Ag8Cd3Ge4Se4Te12W [Cm, No. 8] by r2SCAN+rVV10 => formation enthalpy -0.11 eV atom⁻¹
Co4GeSi3 [P21/m], no spin by DFT (r2SCAN) => formation enthalpy -0.29 eV atom⁻¹
Ba7PbAl16O32 [P3] by r2SCAN0 => formation enthalpy -3.30 eV atom⁻¹
Sc5SiTe4 [R-3m, No. 166] by DFT-PBEsol => formation enthalpy -1.15 eV atom⁻¹
Sr2Cr2F10·H2O [Cmce, No. 64] by r2SCAN+U => formation enthalpy -3.16 eV atom⁻¹
Sm2MgPdO6 [P21/c] by DFT (r2SCAN) => formation enthalpy -2.71 eV atom⁻¹
AsGd12Nb3O28 [C2/m, No. 12] by DFT (r2SCAN) => formation enthalpy -3.44 eV atom⁻¹
TiBi2 [I4/mcm] by DFT (r2SCAN) => formation enthalpy -0.16 eV atom⁻¹